Computed values

elemental silicon (Fd-3m, no. 227), interstitial H at the full screw dislocation core, Burgers vector 1/2⟨110⟩, line along ⟨110⟩, core structure: glide set, reconstructed with a double period, one defect per 15.4 Å of line | r2SCAN (remark: not checked against measurements) | charge transition level ε(+1/0) at the dislocation core, relative to the bulk VBM 0.33 eV | +1/-1 charge-state transition energy in the bulk crystal, away from the dislocation, referenced to the bulk valence band edge 0.56 eV
GaAs (F-43m), O on As's site at the As core of the 90° Shockley partial, Burgers vector 1/6⟨112⟩, line along ⟨110⟩, glide plane (111), core structure: glide set, with the double-period reconstruction, one defect per 16.0 Å of line | HSE06 on r2SCAN geometries (remark: not checked against measurements; includes the potential of a charged line, which depends on the cell) | charge transition level ε(-1/-2) at the dislocation core, relative to the bulk VBM 0.93 eV | charge transition level ε(-2/-3) at the dislocation core, relative to the bulk VBM 0.96 eV
carborundum (P63mc, no. 186), B_C at the Si-core 30° Shockley partial in the basal plane, 4H polytype, Burgers vector 1/3⟨1-100⟩, line along ⟨11-20⟩, glide plane (0001), core structure: glide set, with its core atoms paired along the line, one defect per 12.3 Å of line | r2SCAN (remark: not checked against measurements) | charge transition level ε(+1/-1) at the dislocation core, relative to the bulk VBM 0.98 eV | 0/-1 charge-state transition energy in the bulk crystal, away from the dislocation, referenced to the bulk valence band edge 0.35 eV
aluminium nitride (P63mc, no. 186), In_Al at a c-type screw threading dislocation, b = [0001], line direction [0001], lowest-energy core found, one defect every 10.0 Å along the line | r2SCAN (remark: not checked against measurements) | charge transition level ε(0/-1) at the dislocation core, relative to the bulk VBM 3.02 eV | charge transition level ε(-1/-2) at the dislocation core, relative to the bulk VBM 3.07 eV
C (Fd-3m), C vacancy at the perfect 60° dislocation, Burgers vector 1/2⟨110⟩, line along ⟨110⟩, glide plane (111), core structure: glide set, with a 5/7 ring and its core atoms paired along the line, one defect per 10.1 Å of line | HSE06 on r2SCAN geometries (remark: not checked against measurements) | -1/-2 charge-state transition energy in the bulk crystal, away from the dislocation, referenced to the bulk valence band edge 4.81 eV
gallium mononitride (P63mc, no. 186), interstitial Mg at the ⟨a+c⟩ mixed TD, slip vector 1/3⟨11-23⟩, slip plane (1-100), line sense [0001], minimum-energy core found, single defect in a cell 10.4 Å long along the line | r2SCAN (remark: not checked against measurements) | charge transition level ε(+2/0) at the dislocation core, relative to the bulk VBM 0.91 eV
Ge (Fd-3m), Zn on Ge's site at the 30° Shockley partial, Burgers vector 1/6⟨112⟩, line along ⟨110⟩, glide plane (111), core structure: glide set, with its core atoms paired along the line, one defect per 16.1 Å of line | r2SCAN (remark: not checked against measurements) | charge transition level ε(0/-1) at the dislocation core, relative to the bulk VBM 0.16 eV | charge transition level ε(-1/-2) at the dislocation core, relative to the bulk VBM 0.17 eV
InP (F-43m), In on P's site at the P core of the perfect 60° dislocation, Burgers vector 1/2⟨110⟩, line along ⟨110⟩, glide plane (111), core structure: glide set, with a 5/7 ring and a single period, one defect per 16.7 Å of line | r2SCAN (remark: not checked against measurements) | +1/0 charge-state transition energy in the bulk crystal, away from the dislocation, referenced to the bulk valence band edge 0.49 eV | 0/-1 charge-state transition energy in the bulk crystal, away from the dislocation, referenced to the bulk valence band edge 0.75 eV
gallium monophosphide (F-43m, no. 216), substitutional Ge on the P site at a perfect screw dislocation, Burgers vector 1/2⟨110⟩, line along ⟨110⟩, core structure: glide set, reconstructed with a double period, one defect per 15.4 Å of line | r2SCAN (remark: not checked against measurements) | charge transition level ε(+1/-1) at the dislocation core, relative to the bulk VBM 0.42 eV | 0/-1 charge-state transition energy in the bulk crystal, away from the dislocation, referenced to the bulk valence band edge 0.12 eV